Nb3SbO8F4 (Pmm2) was studied in HSEsol, where its computed band gap equals 3.5 eV.

Within DFT-PBEsol, BaInO6Ti2 (Cm) is found to have a largest spin moment on one atom of 0.314 μB.

Bi2FeO6Pb (R3) was studied in BEEF-vdW, where its magnetic moment equals 0.2 μB/atom.

Within DFT-PBEsol, Hf2ZrSiO8 (Pm) is found to have an electron effective mass of 1.15 m_e.

Within DFT-PBEsol, YOF (yttrium oxide fluoride) (P4/nmm) is found to have a density of 6.000 g/cm³, a mean distance to the nearest neighbour of 2.268 Å, a lattice constant a of 3.376 Å, a lattice constant c of 6.016 Å and a mean distance from the Y site to its 9 nearest neighbours of 2.376 Å. Experiment gives YOF (phase not stated) a density of 5.18 g/cm³.

Zr2NiSbP (P63/mmc) (+3.6% biaxial strain in the (0001) plane) was studied in DFT-r2SCAN, where its volume equals 19 Å³/atom.

Within DFT-HSE06, YS2 (C2/m) is found to have a computed smallest direct gap of 3.150 eV, a shear modulus (Hill average) of 32.89 GPa, a Young's modulus (Hill average) of 86.14 GPa, a Poisson's ratio (Hill average) of 0.310, a longitudinal speed of sound in a polycrystal of 5.671 km/s and a transverse speed of sound in a polycrystal of 2.977 km/s.

Within DD-PBE0, Ag3NbS3Se (R3m) is found to have a computed band gap of 2.9 eV.

An isolated sheet of BiGeSbTe4 (isotropic in-plane strain of +1.2%) was studied in DFT-r2SCAN (remark: doubtful), where its ionization potential equals 5.4 eV.

orthorhombic dinickel silicide (biaxial ε_∥ = -1.5%, (100) plane) was studied in DFT-r2SCAN, where its longest distance from Si to its first shell of neighbours equals 2.808 Å and its strain normal to the (100) plane equals 2.216 %.

Within DFT-r2SCAN, RuTa4W3 (C2/m) is found to have a density of states within about 0.4 eV of the Fermi level of 0.463 states/eV per atom and an energy relative to the Pmmm order of -0.204 meV/atom.

Within PET-OMat-S (machine-learned potential), BaSrH2Br4 (P1) (P1 order with 67% unlike pairs) is found to have a bulk modulus of 17 GPa.

Within DFT-PBEsol, Mo2Co3Si (P63/mmc) is found to have a volume of 12 Å³/atom.

As6Ba4BiLi8Sn (I-42m) was studied in DFT-r2SCAN, where its volume equals 23 Å³/atom.

Within DFT-HSE06, CrIrGa (P3m1) is found to have a computed band gap of 0.0 eV.

C6H6S6 (P21/c) (+0.8% uniaxial strain parallel to [010]) was studied in r2SCAN+D3(BJ), where its hole mass (harmonic mean over directions) equals 3.610 m_e.

Br (elemental bromine) (Cmce) was studied in HSE06+D3, where its computed band gap equals 2.9 eV.

Within DFT-PBEsol, Cu2P2Sn (P-3m1) is found to have a volume of 17 Å³/atom.

LaTlS2 (P2/m) (P2/m order with 67% unlike pairs) was studied in DFT-HSE06, where its density of states within about 0.4 eV of the Fermi level equals 0.217 states/eV per atom.

InAlN2 (P3m1) was studied in DFT (LDA), where its volume equals 13 Å³/atom.

Within DFT-HSE06, Al2Co4CrRu (R-3m) (remark: doubtful: the cell isn't fully relaxed) is found to have a computed band gap of 0.0 eV.

Within DFT-HSE06, B7N5P2 (I-4m2) is found to have a computed smallest direct gap of 2.043 eV.

Within r2SCAN+D3(BJ), C16H8Br2P2O2 (P21/c) (remark: doubtful: the cells may differ in a second way, such as a distortion that only some of them made, so their differences needn't come from the stated change) is found to have a volume of 12 Å³/atom.

IrNbO6Pb2 (Fm-3m) was studied in DFT (LDA), where its volume equals 12 Å³/atom.